PBE+D3(BJ) gives tetragonal In4SbAsP2 (P-42m, no. 111) (remark: doubtful) a Debye temperature (elastic) of 218.0 K.